We ran PBEsol+DMFT at 600 K with a fixed double counting, paramagnetic on Ga3Mn2 [P4/m, tetragonal] and found that its DMFT spectral gap in the paramagnetic state is 0.0 eV, its largest instantaneous local magnetic moment along one axis from DMFT is 3.16 Bohr magnetons and its maximum single-axis long-lived local moment of the paramagnetic phase from DMFT is 2.83 Bohr magnetons.
We ran r²SCAN+rVV10 on SiAsTe3 [R-3] and found that its enthalpy of formation is -0.05 eV/atom.
When Ba3P6Sn4 [P21/m, monoclinic] is calculated with DFT-r2SCAN, the density ρ is 4.67 g/cm3, the formation energy with respect to competing phases is 32 meV per atom and the cohesive energy is 3.71 eV/atom.
We ran DFT-r2SCAN on AlSi2Th2 [Immm, orthorhombic] and found that its net magnetic moment μ is 0.00 μ_B/atom.
When the (001) face of BaSO4 (barium sulfate) [I41/amd, tetragonal] is calculated with DFT-r2SCAN, the ionization potential (IP) is 6.48 eV.
When Fe6Ga5 [C2/m, monoclinic] is calculated with DFT-r2SCAN, the B0 is 135 GPa.
We ran r²SCAN+U on AlNiO6Te [P1, triclinic] and found that its mean atomic volume is 10.6 Å3/atom.
When Pd5InSi [P4/mmm] is calculated with DFT-r2SCAN, the calculated Eg is 0.00 eV.